Relaxed structures from a DFT study of the gas-phase ligand exchange W(CH3)3Cl3 + Al(CH3)3 → W(CH3)4Cl2 + Al(CH3)2Cl

They can include metastable forms and fragments. Learned potentials proposed many of the starting structures.

A free molecule (3 C, 3 Cl, 9 H and 1 W atoms, singlet), relaxed in ωB97X-D3(BJ):
16
pbc="F F F"
W -0.368 -0.477 0.461
C 1.214 0.754 -0.331
H 0.792 1.134 -1.279
H 2.12 0.177 -0.557
H 1.479 1.6 0.312
C 0.387 -1.562 -1.198
H 1.34 -1.974 -0.821
H 0.567 -0.986 -2.113
H -0.3 -2.394 -1.399
C -1.094 1.5 0.86
H -1.948 1.29 1.531
H -1.466 2.013 -0.035
H -0.368 2.123 1.393
Cl -0.888 -2.498 1.464
Cl -2.358 -0.526 -0.661
Cl 0.89 -0.174 2.375

A free molecule (4 C, 2 Cl, 12 H and 1 W atoms, singlet), relaxed in ωB97X-D3(BJ):
19
pbc="F F F"
W -0.64 -0.328 -0.088
C 0.624 -1.095 1.479
H 1.21 -1.92 1.038
H 1.307 -0.378 1.947
H -0.037 -1.53 2.246
C -0.649 1.338 1.282
H -0.972 2.24 0.739
H 0.293 1.542 1.801
H -1.43 1.095 2.023
C -0.393 -0.466 -2.188
H -0.262 0.505 -2.684
H -1.321 -0.936 -2.551
H 0.453 -1.125 -2.434
C 1.245 0.653 -0.473
H 1.011 1.525 -1.107
H 1.89 -0.02 -1.059
H 1.8 1.001 0.404
Cl -2.798 0.423 -0.35
Cl -1.331 -2.524 -0.022

The products' complex (1 Al, 6 C, 3 Cl, 18 H and 1 W atoms, singlet), relaxed in ωB97X-D3(BJ):
29
pbc="F F F"
W 0.225 -1.103 0.214
C 2.072 -1.495 -0.789
H 2.561 -0.585 -1.151
H 1.787 -2.108 -1.662
H 2.771 -2.069 -0.167
C 0.594 -3.18 0.58
H 0.724 -3.691 -0.385
H -0.285 -3.613 1.077
H 1.482 -3.355 1.202
C -0.077 -1.33 2.317
H 0.723 -1.911 2.795
H -1.023 -1.893 2.4
H -0.198 -0.373 2.836
Cl -1.588 -1.812 -1
Cl 0.286 0.584 -1.815
Cl -1.564 0.728 0.861
Al -1.316 1.973 -1.015
C -2.914 1.803 -2.108
H -3.193 0.746 -2.246
H -3.775 2.318 -1.649
H -2.767 2.242 -3.11
C 1.501 0.451 1.013
H 0.987 1.124 1.709
H 2.266 -0.118 1.572
H 2.002 1.047 0.241
C -0.454 3.643 -0.509
H -0.127 4.216 -1.394
H -1.137 4.294 0.065
H 0.436 3.466 0.117

The reactants' complex (1 Al, 6 C, 3 Cl, 18 H and 1 W atoms, singlet), relaxed in ωB97X-D3(BJ):
29
pbc="F F F"
W -1.728 0.345 -0.873
C 0.012 1.56 -1.202
H -0.192 2.104 -2.139
H 0.897 0.924 -1.342
H 0.214 2.273 -0.397
C -0.91 -0.393 -2.677
H 0.052 -0.851 -2.405
H -0.769 0.36 -3.461
H -1.589 -1.18 -3.034
C -2.445 2.275 -0.271
H -3.382 2.058 0.271
H -2.681 2.89 -1.15
H -1.758 2.805 0.396
Cl -2.228 -1.754 -0.143
Cl -3.645 0.488 -2.087
Cl -0.784 0.476 1.333
Al 1.329 -0.923 1.458
C 0.703 -2.092 2.903
H 0.424 -1.53 3.81
H -0.177 -2.684 2.597
H 1.487 -2.813 3.198
C 2.519 0.597 1.831
H 2.533 1.327 1.003
H 3.561 0.256 1.97
H 2.235 1.141 2.747
C 1.516 -1.756 -0.324
H 0.63 -2.305 -0.683
H 2.31 -2.518 -0.205
H 1.867 -1.081 -1.122
